First-principles data

C$_{10}$H$_2$CuF$_{12}$O$_4$ [P-1], external pressure of 3 GPa / optB86b-vdW / net magnetic moment μ: 0.03 μB/atom
Fe5 Mn2 Ni3 [P2/m] / optPBE-vdW (remark: doubtful) / net magnetic moment μ: 0.92 μB/atom
Co1 F6 Tl1 [R-3] / PBEsol+U / net magnetic moment μ: 0.50 μB/atom
Co2AuSn [P4/mmm] / r2SCAN (remark: doubtful: it relaxed to a cell whose proportions differ from the given one's by over 8%) / net magnetic moment μ: 0.78 μB/atom
Lu2 Mn2 O3 Se2 [I4/mmm], lattice fixed to that of Lu$_2$Fe$_2$O$_3$Se$_2$ / TM / net magnetic moment μ: 0.81 μB/atom
CuV3O8 [C2/m], -1% biaxial strain in the (010) plane / r2SCAN (remark: doubtful: the result may have an error that comes from the set-up or the analysis) / net magnetic moment μ: 0.17 μB/atom
Al2 B2 Fe2 Pd1 [Cmmm], biaxially strained by -0.8% in the (001) plane / r2SCAN / net magnetic moment μ: 0.41 μB/atom
Al1 Cu1 Ru1 [Imma], -0.5% uniaxial strain parallel to [001] / r2SCAN / net magnetic moment μ: 0.31 μB/atom
Cu5 Ni1 Pt4 [P4/mmm], (001) in-plane biaxial strain of +2%, no out-of-plane cell relaxation / PBEsol / net magnetic moment μ: 0.05 μB/atom
Bi1 Cl6 Cs1 Mn1 [P312] / r²SCAN0 / net magnetic moment μ: 0.56 μB/atom
Fe3RhSi4 [R3] / r2SCAN / net magnetic moment μ: 0.40 μB/atom
Al1 Fe1 Ru2 [Fm-3m], parallel spin alignment / WC / net magnetic moment μ: 0.77 μB/atom
MgLa3Ce3Sn [P-4m2], +3% biaxial strain in the (110) plane / optB86b-vdW+SOC / net magnetic moment μ: 0.35 μB/atom
Ni5Ge [Cmme], spins ferromagnetic / optPBE-vdW / net magnetic moment μ: 0.09 μB/atom
copper molybdate [Cmcm], +2.4% uniaxial strain parallel to [100] / mBJ / net magnetic moment μ: 0.17 μB/atom
Ge2 Ni1 Ru1 Sm1 [I-4m2] / optB88-vdW+U+SOC / net magnetic moment μ: 1.20 μB/atom